DFT results

According to optB88-vdW//rev-vdW-DF2, the elementary step *AlH₂(Me-amd) → *AlH₂ + *Me-amd on Ni(111) (Me-amd: N,N'-dimethylacetamidinate) (remark: the same calculation in rev-vdW-DF2 missed its lab check; a reactant or product has no intact minimum; further bonds break past the saddle) has an activation barrier relative to the adsorbed reactant of 0.88 eV and a transition-state level on the energy profile, with the gas-phase reactant as zero of -1.22 eV.
According to optB88-vdW//rev-vdW-DF2, CH₃OH(ads) → CH₃O(ads) + H(ads) on Mo(110) at a Br precoverage of 6.2 nm⁻² (1.12 nm² cell) (remark: the same calculation in rev-vdW-DF2 missed its lab check on clean surfaces' barriers) has an activation barrier relative to the adsorbed reactant of 0.49 eV, an activation energy of the reverse reaction from the separately adsorbed products of 1.82 eV and an ETS(covered) − ETS(clean), both relative to the gas phase of 0.18 eV.
According to RPBE//rev-vdW-DF2, the reaction CH3C* → CH3* + C* on N-terminated ε-TaN(10-11) has an activation barrier relative to the adsorbed reactant of 1.83 eV.
According to rev-vdW-DF2, dissociation of adsorbed O₂ into 2 adsorbed O atoms on Rh(111) at a Cl precoverage of 6.0 nm⁻² (1.01 nm² cell) (remark: this method missed its lab check on clean surfaces' barriers) has an activation barrier relative to the adsorbed reactant of 0.29 eV, an activation energy of the reverse reaction from the separately adsorbed products of 2.30 eV and an ETS(covered) − ETS(clean), both relative to the gas phase of 0.63 eV.
At the optB88-vdW//rev-vdW-DF2 level, the surface reaction CH₂C(O)CHCC_ads → CCCHCO_ads + CH₂_ads over Ru(101̄1) (remark: the same calculation in rev-vdW-DF2 missed its lab check) shows an activation barrier relative to the adsorbed reactant of 1.07 eV.
According to optB88-vdW//rev-vdW-DF2, the reaction CH3CH* → CH3C* + H* on Si-terminated ZrSi2(021) (axes c < a < b) (remark: the same calculation in rev-vdW-DF2 missed its lab check) has an activation barrier relative to the adsorbed reactant of 0.79 eV.
According to rev-vdW-DF2, the reaction SiHCH2CHCH2* → SiCH2CHCH2* + H* on Co/Si-terminated CoSi2(110) (remark: this method missed its lab check; the surface itself rearranges; the saddle has no imaginary mode on a rigid slab) has an activation barrier relative to the adsorbed reactant of 0.79 eV.
According to r2SCAN+rVV10//rev-vdW-DF2, the loss of one H atom from adsorbed BHCl to the Ir(111) surface, leaving BCl* and H* (remark: the same calculation in rev-vdW-DF2 missed its lab check; the saddle is mainly another motion than the bond's breaking) has an activation barrier relative to the adsorbed reactant of 0.11 eV.
According to RPBE//rev-vdW-DF2, the reaction Al(CH3)I* → Al(CH3)* + I* on Al-terminated γ-TiAl(110) has an activation barrier relative to the adsorbed reactant of 0.03 eV.
At the optB88-vdW//rev-vdW-DF2 level, the decomposition of MoO₂* into MoO* and O* over the Mo/Si-terminated (110) facet of MoSi₂ in its tetragonal phase (remark: the same calculation in rev-vdW-DF2 missed its lab check) shows an activation barrier relative to the adsorbed reactant of 1.40 eV.
According to optB88-vdW//rev-vdW-DF2, the reaction TiCl* → Ti* + Cl* on Si/Ti-terminated C54-TiSi2(131) (axes a < b < c) (remark: the same calculation in rev-vdW-DF2 missed its lab check) has an activation barrier relative to the adsorbed reactant of 0.81 eV.
According to rev-vdW-DF2, the decomposition of surface-bound SiClCH₃ to surface-bound CH₃ and SiCl on silicon-terminated NiSi₂(111) (remark: this method missed its lab check) has an activation barrier relative to the adsorbed reactant of 1.30 eV.
According to rev-vdW-DF2, the reaction SiOCH(CH2N(CH3)2)(CH3)* → dmap* + Si* on Ni/Si-terminated NiSi(010) (axes b < a < c) (dmap: 1-dimethylamino-2-propoxide) (remark: this method missed its lab check) has an activation barrier relative to the adsorbed reactant of 0.83 eV.
According to optB88-vdW//rev-vdW-DF2, the reaction Al(acac)(CH3)* → Al(acac)* + CH3* on Al-terminated θ-CuAl2(001) precovered with 10.9 O per nm² (1.46 nm² cell, acac: acetylacetonate) (remark: the same calculation in rev-vdW-DF2 missed its lab check on clean surfaces' barriers; the surface itself rearranges; the layer rearranges into a lower form than its reference; the layer has a lower arrangement that the search missed; the barrier may be too high, as the path starts above the reactants' lowest state; counts from the reactant's rearranged layer; the top may be too high, as its layer is in a higher form than the reactant's; may include a further rebuilding of the surface; the path may rise further; only an estimate, as no saddle converged) has an activation barrier relative to the adsorbed reactant of 1.98 eV.
At the r2SCAN+rVV10//rev-vdW-DF2 level, dissociation of adsorbed Si₂Cl₆ into adsorbed SiCl₂SiCl₃ and an adsorbed Cl atom on Ni-terminated δ-Ni₂Si(100) (axes b < a < c) (remark: the same calculation in rev-vdW-DF2 missed its lab check; the saddle is mainly another motion than the bond's breaking) shows an activation barrier relative to the adsorbed reactant of 0.32 eV and a transition-state level on the energy profile, with the gas-phase reactant as zero of -1.02 eV.
According to rev-vdW-DF2, the elementary step CH₃C(C)CH₂* → CH₂C(C)CH₂* + H* on β-Mo₂N(001) (Mo/N termination) (remark: this method missed its lab check) has an activation barrier relative to the adsorbed reactant of 0.37 eV.